## CsCuBr3 (space group I4/mcm, No. 140)
r2SCAN+rVV10 results
magnetic moment: 0.00 μB per atom

## Nb3Si (space group I-4, No. 82)
r2SCAN results
magnetic moment: 0.00 μB per atom

## CuScTe2 (space group P3m1, No. 156)
r2SCAN results
magnetic moment: 0.00 μB per atom

## LiMoF6 (space group Fm-3m, No. 225)
r2SCAN results
magnetic moment: 0.12 μB per atom

## MgBe4TeSe4 (space group I-4, No. 82)
HSEsol results
magnetic moment: 0.00 μB per atom

## NiRh2Te4 (space group Fd-3m)
PBE results
magnetic moment: 0.00 μB per atom

## Sr3Mn2Ni4As6 (space group I4/mmm, No. 139)
r2SCAN results
magnetic moment: 0.00 μB per atom

## Na2S (space group P3m1, No. 156)
r2SCAN results
magnetic moment: 0.00 μB per atom

## LuAgF4 (space group P-1, No. 2)
HSE06 results
magnetic moment: 0.00 μB per atom

## KAgTe (space group Pnma, No. 62)
r2SCAN+rVV10 results
magnetic moment: 0.00 μB per atom

## MgMnO2 (space group C2/m)
r2SCAN+U results
magnetic moment: 0.00 μB per atom

## chalcopyrite LiInTe2 (space group I-42d, No. 122)
PBE results
magnetic moment: 0.00 μB per atom

## K2Al2O3F2 (space group C2/m)
r2SCAN results
magnetic moment: 0.00 μB per atom

## ordered Cs0.5Na0.5Au (space group I-42d, No. 122)
r2SCAN results
magnetic moment: 0.00 μB per atom

## FeTa2O6 (space group P42/mnm)
r2SCAN results
magnetic moment: 0.00 μB per atom

## Sc5NiSi4 (space group C2/c, No. 15)
PBE results
magnetic moment: 0.00 μB per atom